First-principles data

Crystal & Symmetry & Case & Functional & Result \\
\hline
AuSn$_3$Sb$_2$ & #139 & neutral Au monovacancy, 30-atom supercell & HISS & electronic DOS in a window of about ±0.4 eV centered on the Fermi energy 0.409 states/eV per atom \\
(110) Ta$_5$Mo$_3$ surface & #123 & thickness t = 4.5 Å & HSE06 & calculated electronic band gap 0.00 eV \\